{"compound": "BaOsF₆", "space_group": "R-3, rhombohedral", "method": "SevenNet-l3i5+D3(BJ) (machine-learned potential)", "lowest optical phonon at the zone centre (negative if imaginary) [cm⁻¹]": 79.13}
{"compound": "Ti7GaN2", "space_group": "Fm-3m", "system": "O substituting for N, 1 in 8", "method": "PBEsol", "remark": "doubtful: the average over energy may be far from the value at the Fermi level itself, and can even change the other way", "density of states within about 0.4 eV of the Fermi level [states/eV per atom]": 0.861}
{"compound": "Fe2Co3Ni4", "space_group": "C2/m", "system": "(001) surface, 10.5 Å film", "method": "r2SCAN+rVV10", "surface energy [J/m²]": 2.83}
{"compound": "(001)-oriented Ga₄SiO₈ surface", "space_group": "C2/m, monoclinic", "system": "film thickness 7.5 Å", "method": "HISS", "calculated band gap [eV]": 3.71}
{"compound": "(100)-oriented ordered Hf₀.₅Ti₀.₅Si₂ surface", "space_group": "Pmma, orthorhombic", "system": "film thickness 9.0 Å", "method": "r2SCAN", "work function [eV]": 4.49}
{"compound": "YZr₃Al₈", "space_group": "R3m, rhombohedral", "system": "substitutional Na impurity at the Zr site (next to 12 Al and 4 Zr), substitution level 1/12", "method": "r2SCAN", "lattice constant a [Å]": 5.371, "lattice constant c [Å]": 26.36, "mean distance from the doped site to its 16 nearest neighbours [Å]": 3.205, "change in volume per atom [%]": 0.536}
{"compound": "MgYSc₄", "space_group": "P4/mmm, tetragonal", "system": "substitutional La impurity at the Y site, substitution level 1/4", "method": "r2SCAN", "substitution energy [eV]": 0.04}
{"compound": "ordered Zr₀.₅Ti₀.₅SSe", "space_group": "P2/m, monoclinic", "system": "sheet, thickness of 2 layers", "method": "r2SCAN+rVV10", "ionization potential [eV]": 5.82}
{"compound": "nickel pyrovanadate", "space_group": "C2/m, monoclinic", "method": "r2SCAN", "mean electron mass [electron masses]": 1.88}
{"compound": "WO3", "space_group": "P4/nmm", "system": "Rh substituting for W, 1 in 8", "method": "LDA", "remark": "doubtful: the cell isn't fully relaxed", "net spin moment of the cell [μB]": 1.668, "largest spin moment on one atom [μB]": 0.588}
{"compound": "ordered Sr₂GaSi₀.₅Ge₀.₅N", "space_group": "Pm, monoclinic", "method": "SOGGA11", "energy of formation [eV per atom]": -0.54}
{"compound": "MoWRh4", "space_group": "P-1", "method": "r2SCAN+SOC", "remark": "doubtful: it includes the strain energy of another functional's geometry", "energy of mixing from MoRh2 and WRh2 in the Cmcm structure [meV/atom]": -0.200}
{"compound": "L12 PdCu3", "space_group": "Pm-3m", "system": "Sn substituting for Pd, 1 in 8", "method": "HSEsol", "density of states within about 0.4 eV of the Fermi level [states/eV per atom]": 0.192}
{"compound": "TaW4Mo3", "space_group": "Pmmm", "system": "neutral W vacancy (next to 4 Mo and 4 Ta), 32-atom cell, from the pure elements", "method": "SOGGA", "remark": "doubtful: it includes the strain energy of another functional's geometry", "defect formation energy [eV]": 3.79}
{"compound": "(10-10)-oriented EuHgPb surface", "space_group": "P6₃mc, hexagonal", "system": "film thickness 17.2 Å", "method": "HSEsol", "spin polarisation near the Fermi level [%]": 33.48, "largest spin moment on one atom [μB]": 7.053}
{"compound": "Zr₃TiWSi₃", "space_group": "P-6c2, hexagonal", "system": "substitutional Hf impurity at the Zr site, substitution level 1/12", "method": "r2SCAN", "substitution energy [eV]": 0.09}
{"compound": "(110)-oriented ordered Ta₀.₆Nb₀.₄W surface", "space_group": "P2/m, monoclinic", "system": "film thickness 7.1 Å", "method": "r2SCAN", "mean distance to the nearest neighbour [Å]": 2.652, "distance between the film's outermost nuclei [Å]": 6.414, "shortest distance between two atoms [Å]": 2.481}
{"compound": "Co₅Te₆", "space_group": "R-3, rhombohedral", "method": "PBEsol+SOC", "calculated band gap [eV]": 0.00}
{"compound": "B11 TiAg", "system": "substitutional Sn impurity at the Ag site, substitution level 1/16", "method": "LDA", "density of states within about 0.4 eV of the Fermi level [states/eV per atom]": 0.631}
{"compound": "Hf2Te3", "space_group": "R-3", "system": "(10-10) surface, 7.9 Å film", "method": "HSE06", "calculated band gap [eV]": 0.00}
{"compound": "(110)-oriented Ca₂PdIn surface", "space_group": "P4/mmm, tetragonal", "system": "film thickness 5.0 Å", "method": "HSE06", "density of states within about 0.2 eV of the Fermi level [states/eV per atom]": 0.374}
{"compound": "Rb2MnSe2", "space_group": "Ibam", "system": "neutral Rb interstitial, 30-atom cell", "method": "PBEsol+DMFT", "remark": "not the ground state", "largest lasting moment of a d shell in the paramagnet [μB]": 4.790, "largest instantaneous moment of a d shell [μB]": 4.812}
{"compound": "Mo₂CoRh₅", "space_group": "Amm2, orthorhombic", "method": "PBEsol", "density of states within about 0.4 eV of the Fermi level [states/eV per atom]": 0.830, "spin polarisation near the Fermi level [%]": 0.79, "energy of mixing from MoCo3 and MoRh3 in the P63/mmc structure [meV/atom]": 22.79}
{"compound": "ZnBi₂MnO₆", "space_group": "R3, rhombohedral", "system": "neutral Zn-on-Bi antisite defect (site 1 of 2), 30-atom cell, μ_i = μ_i(pure element)", "method": "HSE06", "defect formation energy [eV]": 1.05}